Calculated properties

When the Mg-Pd-Al compound MgPdAl2 in Cmcm, no. 63 is calculated with DFT (r2SCAN), the real part ε_1 of the complex permittivity for 633 nm light is -7.2 and the imaginary part of the relative permittivity at 633 nm is 11. When ZrTiCu2Sn4 in P4mm is calculated with DFT (r2SCAN), the real part ε_1 of the complex permittivity for 633 nm light is 3.8 and the imaginary part of the relative permittivity at 633 nm is 29.